Relaxed structures from a DFT study of As on Si's site at the 90° Shockley partial in Si (Fd-3m)

They can include metastable forms and reference structures, such as a clean host or a free molecule. Learned potentials proposed many of the starting structures, and made any amorphous part.

The defect in the dipole's cell (AsSi575, charge +1), relaxed in r2SCAN:
576
Lattice="18.8433 -18.9121 -0.0004 21.0148 18.9121 -0.0003 0 0 15.3992" pbc="T T T"
Si 23.081 -12.992 0.045
Si 18.672 -12.2 0.042
Si 25.254 -12.161 0.035
Si 11.93 -9.845 0.035
Si 14.169 -9.045 0.001
Si 9.705 -5.785 0.049
Si 30.719 5.802 0.048
Si 26.256 9.059 0.001
Si 28.494 9.86 0.034
Si 15.173 12.166 0.032
Si 21.754 12.212 0.042
Si 17.344 13.003 0.046
Si 21.006 -16.151 0.106
Si 16.557 -15.345 0.096
Si 16.456 -12.986 0.051
Si 7.475 -6.653 0.054
Si 9.695 -3.37 0.069
Si 31.78 -2.878 0.123
Si 5.066 -2.747 0.112
Si 35.36 2.763 0.111
Si 8.647 2.897 0.128
Si 30.73 3.386 0.067
Si 4.339 3.567 0.103
Si 32.95 6.668 0.053
Si 23.969 13 0.051
Si 17.239 15.355 0.104
Si 23.869 15.359 0.097
Si 19.416 16.164 0.108
Si 37.946 -0.391 0.199
Si 2.48 0.404 0.199
Si 4.737 -0.392 0.265
Si 35.69 0.408 0.262
Si 31.343 -0.6 0.53
Si 9.089 0.618 0.534
Si 29.078 -0.597 1.433
Si 11.36 0.628 1.422
Si 28.609 -2.877 1.718
Si 15.744 -0.394 1.686
Si 22.414 -0.383 1.748
Si 18.007 0.397 1.748
Si 24.675 0.41 1.685
Si 30.748 -6.788 1.842
Si 26.364 -5.933 1.832
Si 26.411 -3.596 1.807
Si 13.149 -3.471 1.822
Si 19.899 -3.539 1.822
Si 15.449 -2.739 1.815
Si 22.135 -2.732 1.81
Si 18.286 2.746 1.811
Si 24.973 2.755 1.815
Si 11.776 2.909 1.782
Si 27.274 3.487 1.821
Si 13.991 3.595 1.799
Si 20.522 3.552 1.822
Si 14.054 5.934 1.839
Si 15.294 -9.835 1.93
Si 21.944 -9.845 1.916
Si 28.518 -9.801 1.859
Si 17.526 -9.052 1.917
Si 24.141 -9.04 1.904
Si 17.558 -6.689 1.874
Si 24.156 -6.697 1.862
Si 13.085 -5.852 1.879
Si 19.791 -5.898 1.863
Si 20.631 5.911 1.863
Si 27.34 5.867 1.879
Si 16.26 6.702 1.862
Si 22.864 6.703 1.874
Si 9.685 6.794 1.857
Si 16.284 9.046 1.904
Si 22.899 9.065 1.917
Si 11.902 9.803 1.866
Si 25.13 9.849 1.93
Si 18.479 9.854 1.916
Si 17.695 -16.14 2.029
Si 19.892 -15.347 2.023
Si 13.092 -13.011 1.984
Si 19.785 -12.992 1.973
Si 15.32 -12.206 1.97
Si 21.983 -12.198 1.963
Si 10.815 -9.022 1.961
Si 10.827 -6.617 1.961
Si 32.926 -5.987 1.967
Si 6.318 -5.885 1.985
Si 32.86 -3.658 2.028
Si 6.244 -3.513 2.024
Si 34.987 -2.753 2.043
Si 8.465 -2.648 2.031
Si 31.961 2.669 2.029
Si 5.437 2.769 2.039
Si 34.184 3.529 2.023
Si 7.566 3.659 2.041
Si 7.506 5.991 1.966
Si 29.597 6.633 1.961
Si 29.61 9.038 1.961
Si 18.444 12.208 1.963
Si 25.106 12.22 1.97
Si 20.641 13.004 1.973
Si 20.533 15.36 2.023
Si 22.731 16.154 2.03
Si 1.41 -0.398 2.118
Si 39.017 0.413 2.117
Si 34.626 -0.405 2.213
Si 5.804 0.422 2.213
Si 8.085 -0.311 2.393
Si 32.348 0.333 2.386
Si 12.374 -0.304 3.417
Si 28.04 0.324 3.419
Si 25.748 -0.389 3.588
Si 14.668 0.406 3.587
As 29.643 -3.753 3.724
Si 16.551 -3.537 3.747
Si 23.195 -3.53 3.74
Si 18.813 -2.748 3.743
Si 25.415 -2.73 3.718
Si 12.025 -2.645 3.739
Si 19.082 -0.397 3.679
Si 21.338 0.412 3.679
Si 14.998 2.75 3.715
Si 28.4 2.665 3.739
Si 21.609 2.763 3.743
Si 17.22 3.54 3.739
Si 23.87 3.552 3.746
Si 10.773 3.756 3.732
Si 18.637 -9.84 3.847
Si 25.223 -9.824 3.834
Si 27.425 -9.057 3.789
Si 20.852 -9.048 3.836
Si 14.197 -6.665 3.808
Si 20.881 -6.69 3.793
Si 27.405 -6.732 3.769
Si 29.642 -6.116 3.773
Si 16.452 -5.9 3.793
Si 23.095 -5.886 3.782
Si 17.325 5.896 3.782
Si 23.971 5.914 3.793
Si 10.779 6.06 3.771
Si 12.998 6.736 3.769
Si 19.539 6.7 3.793
Si 26.226 6.679 3.808
Si 13.005 9.056 3.789
Si 19.573 9.059 3.836
Si 15.202 9.83 3.835
Si 21.787 9.852 3.848
Si 16.557 -15.345 3.946
Si 16.456 -12.986 3.901
Si 23.082 -12.99 3.895
Si 18.671 -12.2 3.891
Si 25.256 -12.159 3.885
Si 11.93 -9.845 3.885
Si 14.169 -9.045 3.851
Si 7.475 -6.653 3.904
Si 9.705 -5.785 3.899
Si 9.695 -3.369 3.919
Si 30.731 3.387 3.918
Si 30.719 5.803 3.898
Si 32.95 6.668 3.903
Si 26.256 9.06 3.851
Si 28.494 9.86 3.885
Si 15.177 12.163 3.886
Si 21.755 12.212 3.892
Si 17.347 13.002 3.895
Si 23.969 13 3.901
Si 23.87 15.359 3.947
Si 21.007 -16.15 3.956
Si 31.817 -2.864 3.978
Si 5.066 -2.747 3.962
Si 37.947 -0.39 4.049
Si 2.481 0.405 4.049
Si 35.36 2.763 3.961
Si 8.647 2.896 3.978
Si 4.34 3.569 3.953
Si 17.244 15.354 3.953
Si 19.42 16.165 3.956
Si 4.738 -0.392 4.114
Si 35.691 0.408 4.115
Si 31.335 -0.591 4.377
Si 9.089 0.618 4.384
Si 29.068 -0.603 5.267
Si 11.36 0.628 5.272
Si 15.744 -0.394 5.537
Si 24.674 0.411 5.539
Si 26.42 -3.595 5.643
Si 22.413 -0.383 5.598
Si 18.007 0.397 5.598
Si 11.776 2.909 5.632
Si 13.991 3.595 5.649
Si 28.518 -9.802 5.714
Si 30.749 -6.791 5.725
Si 17.558 -6.69 5.723
Si 24.157 -6.695 5.712
Si 13.085 -5.852 5.729
Si 19.791 -5.898 5.714
Si 26.365 -5.932 5.698
Si 13.149 -3.471 5.672
Si 19.899 -3.54 5.672
Si 28.627 -2.873 5.669
Si 15.449 -2.739 5.666
Si 22.135 -2.732 5.662
Si 18.286 2.746 5.661
Si 24.973 2.756 5.665
Si 27.273 3.486 5.672
Si 20.522 3.552 5.672
Si 14.054 5.934 5.689
Si 20.631 5.911 5.714
Si 27.339 5.867 5.729
Si 16.26 6.702 5.712
Si 22.864 6.703 5.724
Si 9.685 6.793 5.707
Si 11.902 9.801 5.709
Si 13.092 -13.013 5.834
Si 19.785 -12.992 5.822
Si 15.319 -12.206 5.82
Si 21.983 -12.198 5.813
Si 15.294 -9.836 5.78
Si 21.944 -9.844 5.766
Si 17.526 -9.053 5.767
Si 10.814 -9.022 5.811
Si 24.141 -9.039 5.755
Si 10.827 -6.617 5.811
Si 32.927 -5.988 5.815
Si 6.318 -5.885 5.835
Si 7.506 5.99 5.817
Si 29.597 6.633 5.811
Si 16.284 9.046 5.756
Si 29.61 9.038 5.81
Si 22.899 9.065 5.767
Si 25.13 9.849 5.781
Si 18.479 9.854 5.766
Si 18.444 12.208 5.814
Si 25.106 12.22 5.82
Si 20.64 13.004 5.823
Si 17.695 -16.14 5.879
Si 19.893 -15.347 5.872
Si 32.855 -3.659 5.904
Si 6.244 -3.513 5.874
Si 34.985 -2.753 5.882
Si 8.465 -2.648 5.881
Si 31.961 2.663 5.879
Si 5.437 2.768 5.889
Si 34.183 3.527 5.872
Si 7.566 3.659 5.89
Si 20.533 15.36 5.873
Si 22.731 16.154 5.879
Si 1.41 -0.398 5.967
Si 39.017 0.413 5.967
Si 34.622 -0.407 6.063
Si 5.804 0.422 6.063
Si 8.085 -0.311 6.243
Si 32.342 0.324 6.246
Si 12.374 -0.304 7.267
Si 28.047 0.315 7.275
Si 25.752 -0.393 7.436
Si 14.668 0.406 7.437
Si 19.083 -0.397 7.529
Si 21.338 0.412 7.53
Si 27.42 -9.056 7.641
Si 20.882 -6.689 7.643
Si 27.421 -6.736 7.625
Si 29.638 -6.059 7.628
Si 16.452 -5.9 7.643
Si 23.097 -5.886 7.633
Si 29.664 -3.756 7.592
Si 16.552 -3.537 7.597
Si 23.204 -3.529 7.586
Si 18.813 -2.748 7.594
Si 25.429 -2.735 7.568
Si 12.025 -2.645 7.59
Si 14.998 2.75 7.565
Si 28.402 2.659 7.586
Si 21.609 2.762 7.593
Si 17.22 3.54 7.59
Si 23.87 3.551 7.597
Si 10.773 3.756 7.582
Si 17.325 5.896 7.632
Si 23.971 5.914 7.644
Si 10.779 6.061 7.621
Si 12.998 6.739 7.617
Si 19.539 6.7 7.643
Si 13.003 9.06 7.64
Si 23.081 -12.992 7.745
Si 18.671 -12.2 7.741
Si 25.254 -12.161 7.735
Si 11.93 -9.845 7.734
Si 18.637 -9.84 7.697
Si 25.222 -9.827 7.685
Si 14.169 -9.045 7.701
Si 20.852 -9.048 7.686
Si 14.198 -6.665 7.658
Si 9.705 -5.785 7.749
Si 30.719 5.8 7.748
Si 26.226 6.678 7.658
Si 19.572 9.059 7.687
Si 26.256 9.059 7.701
Si 15.2 9.833 7.684
Si 21.787 9.852 7.698
Si 28.494 9.86 7.734
Si 15.173 12.166 7.74
Si 21.754 12.212 7.742
Si 17.344 13.003 7.744
Si 21.006 -16.151 7.806
Si 16.556 -15.346 7.796
Si 16.456 -12.986 7.751
Si 7.475 -6.653 7.754
Si 9.695 -3.37 7.769
Si 31.781 -2.879 7.837
Si 5.066 -2.747 7.812
Si 35.359 2.761 7.811
Si 8.647 2.896 7.828
Si 30.731 3.383 7.768
Si 4.339 3.567 7.803
Si 32.95 6.668 7.753
Si 23.969 13 7.751
Si 17.237 15.355 7.802
Si 23.869 15.359 7.797
Si 19.415 16.164 7.803
Si 37.945 -0.391 7.898
Si 2.48 0.404 7.899
Si 4.737 -0.392 7.964
Si 35.688 0.406 7.965
Si 31.334 -0.602 8.236
Si 9.089 0.618 8.234
Si 29.066 -0.615 9.127
Si 11.36 0.628 9.122
Si 15.745 -0.394 9.387
Si 22.416 -0.384 9.447
Si 18.007 0.397 9.448
Si 24.678 0.408 9.388
Si 26.366 -5.925 9.542
Si 26.431 -3.588 9.5
Si 13.149 -3.471 9.522
Si 19.903 -3.539 9.521
Si 28.643 -2.895 9.481
Si 15.45 -2.739 9.516
Si 22.14 -2.732 9.509
Si 18.286 2.746 9.511
Si 24.974 2.753 9.515
Si 11.776 2.91 9.481
Si 27.275 3.483 9.521
Si 13.99 3.597 9.498
Si 20.522 3.552 9.523
Si 14.053 5.935 9.538
Si 15.294 -9.835 9.63
Si 21.945 -9.844 9.616
Si 28.52 -9.801 9.563
Si 17.526 -9.052 9.617
Si 24.141 -9.039 9.605
Si 30.742 -6.791 9.561
Si 17.559 -6.689 9.573
Si 24.161 -6.695 9.563
Si 13.085 -5.852 9.579
Si 19.792 -5.898 9.563
Si 20.631 5.911 9.564
Si 27.34 5.864 9.577
Si 16.259 6.703 9.562
Si 22.864 6.702 9.574
Si 9.685 6.795 9.557
Si 16.283 9.047 9.605
Si 22.898 9.065 9.617
Si 11.903 9.806 9.562
Si 25.13 9.848 9.631
Si 18.478 9.855 9.616
Si 17.694 -16.14 9.729
Si 19.892 -15.348 9.722
Si 13.092 -13.012 9.684
Si 19.785 -12.992 9.672
Si 15.319 -12.206 9.67
Si 21.983 -12.198 9.663
Si 10.815 -9.022 9.66
Si 10.827 -6.618 9.661
Si 32.918 -5.982 9.667
Si 6.318 -5.885 9.684
Si 32.863 -3.651 9.745
Si 6.243 -3.513 9.723
Si 34.989 -2.755 9.739
Si 8.465 -2.648 9.73
Si 31.961 2.664 9.73
Si 5.437 2.768 9.739
Si 34.182 3.528 9.722
Si 7.566 3.659 9.74
Si 7.506 5.99 9.666
Si 29.597 6.632 9.661
Si 29.61 9.037 9.66
Si 18.442 12.209 9.664
Si 25.106 12.219 9.67
Si 20.639 13.005 9.672
Si 20.53 15.36 9.721
Si 22.728 16.153 9.728
Si 1.409 -0.399 9.817
Si 39.015 0.412 9.816
Si 34.622 -0.409 9.913
Si 5.804 0.422 9.913
Si 8.085 -0.311 10.093
Si 32.343 0.327 10.093
Si 12.374 -0.303 11.116
Si 28.048 0.318 11.121
Si 25.755 -0.394 11.288
Si 14.668 0.408 11.287
Si 29.655 -3.749 11.428
Si 16.554 -3.537 11.446
Si 23.203 -3.529 11.439
Si 18.817 -2.749 11.443
Si 25.424 -2.737 11.416
Si 12.025 -2.645 11.439
Si 19.084 -0.398 11.379
Si 21.34 0.411 11.379
Si 28.401 2.659 11.439
Si 14.998 2.751 11.415
Si 21.61 2.762 11.443
Si 17.22 3.54 11.439
Si 23.871 3.55 11.446
Si 10.773 3.756 11.432
Si 18.637 -9.84 11.547
Si 25.223 -9.827 11.534
Si 27.42 -9.053 11.488
Si 20.852 -9.048 11.535
Si 14.198 -6.664 11.508
Si 20.883 -6.689 11.493
Si 27.424 -6.733 11.468
Si 29.642 -6.053 11.47
Si 16.453 -5.899 11.493
Si 23.097 -5.885 11.482
Si 17.325 5.897 11.482
Si 23.972 5.913 11.493
Si 10.779 6.061 11.47
Si 12.998 6.738 11.468
Si 19.539 6.701 11.493
Si 26.227 6.676 11.508
Si 13.003 9.058 11.488
Si 19.571 9.059 11.536
Si 15.199 9.834 11.535
Si 21.786 9.853 11.547
Si 16.556 -15.346 11.646
Si 16.456 -12.986 11.6
Si 23.081 -12.992 11.594
Si 18.671 -12.2 11.591
Si 25.254 -12.16 11.585
Si 11.93 -9.845 11.584
Si 14.169 -9.045 11.55
Si 7.475 -6.653 11.604
Si 9.705 -5.786 11.598
Si 9.695 -3.37 11.619
Si 30.73 3.385 11.617
Si 30.72 5.801 11.598
Si 32.95 6.668 11.603
Si 26.256 9.058 11.551
Si 28.495 9.86 11.584
Si 15.172 12.167 11.586
Si 21.753 12.213 11.591
Si 17.343 13.003 11.595
Si 23.968 13 11.601
Si 23.867 15.359 11.646
Si 21.006 -16.151 11.655
Si 31.777 -2.883 11.678
Si 5.064 -2.748 11.661
Si 37.945 -0.391 11.748
Si 2.479 0.404 11.748
Si 35.359 2.762 11.661
Si 8.647 2.896 11.678
Si 4.339 3.567 11.653
Si 17.243 15.355 11.653
Si 19.419 16.164 11.656
Si 4.737 -0.392 11.814
Si 35.689 0.406 11.813
Si 31.337 -0.605 12.081
Si 9.089 0.618 12.083
Si 29.068 -0.616 12.972
Si 11.36 0.628 12.971
Si 15.745 -0.394 13.236
Si 24.679 0.408 13.237
Si 26.432 -3.588 13.347
Si 28.643 -2.896 13.323
Si 22.416 -0.384 13.298
Si 18.007 0.397 13.297
Si 11.776 2.91 13.331
Si 13.99 3.597 13.349
Si 28.52 -9.801 13.41
Si 30.742 -6.791 13.402
Si 17.559 -6.689 13.423
Si 24.161 -6.695 13.411
Si 13.085 -5.852 13.428
Si 19.792 -5.898 13.413
Si 26.366 -5.926 13.385
Si 13.149 -3.471 13.371
Si 19.902 -3.539 13.373
Si 15.45 -2.739 13.364
Si 22.139 -2.732 13.361
Si 18.286 2.746 13.36
Si 24.974 2.753 13.365
Si 27.275 3.483 13.372
Si 20.522 3.552 13.372
Si 14.053 5.936 13.39
Si 20.631 5.911 13.413
Si 27.34 5.864 13.429
Si 16.259 6.703 13.412
Si 22.864 6.702 13.423
Si 9.685 6.795 13.407
Si 11.903 9.805 13.411
Si 13.092 -13.012 13.534
Si 19.785 -12.992 13.522
Si 15.319 -12.206 13.519
Si 21.983 -12.198 13.513
Si 15.294 -9.835 13.48
Si 21.945 -9.844 13.465
Si 17.526 -9.052 13.467
Si 10.815 -9.022 13.51
Si 24.141 -9.039 13.453
Si 10.827 -6.617 13.511
Si 32.918 -5.982 13.515
Si 6.318 -5.885 13.534
Si 7.506 5.99 13.516
Si 29.597 6.632 13.511
Si 16.283 9.047 13.454
Si 29.61 9.037 13.51
Si 22.899 9.065 13.467
Si 25.13 9.848 13.48
Si 18.478 9.855 13.466
Si 18.442 12.209 13.513
Si 25.106 12.219 13.519
Si 20.639 13.005 13.523
Si 17.695 -16.14 13.579
Si 19.892 -15.348 13.572
Si 32.861 -3.65 13.587
Si 6.243 -3.513 13.573
Si 34.988 -2.755 13.588
Si 8.464 -2.648 13.58
Si 31.961 2.666 13.578
Si 5.437 2.768 13.588
Si 34.183 3.528 13.572
Si 7.566 3.659 13.59
Si 20.531 15.36 13.574
Si 22.729 16.153 13.58
Si 1.409 -0.399 13.667
Si 39.016 0.412 13.666
Si 34.622 -0.409 13.762
Si 5.804 0.422 13.763
Si 8.085 -0.311 13.943
Si 32.343 0.329 13.937
Si 12.374 -0.304 14.966
Si 28.05 0.314 14.966
Si 25.755 -0.393 15.138
Si 14.668 0.407 15.136
Si 19.083 -0.397 15.229
Si 21.338 0.412 15.228
Si 27.42 -9.055 15.336
Si 20.882 -6.689 15.343
Si 27.42 -6.736 15.312
Si 29.638 -6.061 15.312
Si 16.452 -5.899 15.343
Si 23.097 -5.886 15.33
Si 29.664 -3.758 15.264
Si 16.552 -3.537 15.296
Si 23.203 -3.53 15.291
Si 18.814 -2.748 15.292
Si 25.426 -2.735 15.261
Si 12.025 -2.645 15.288
Si 14.998 2.75 15.264
Si 28.402 2.658 15.29
Si 21.609 2.762 15.293
Si 17.22 3.54 15.289
Si 23.87 3.551 15.295
Si 10.773 3.756 15.282
Si 17.325 5.896 15.331
Si 23.971 5.914 15.343
Si 10.779 6.061 15.319
Si 12.997 6.74 15.32
Si 19.539 6.7 15.342
Si 13.002 9.061 15.338
Si 18.637 -9.84 15.397
Si 25.222 -9.827 15.383
Si 20.852 -9.048 15.385
Si 14.198 -6.664 15.358
Si 26.226 6.678 15.357
Si 19.572 9.059 15.385
Si 15.2 9.833 15.385
Si 21.787 9.852 15.397
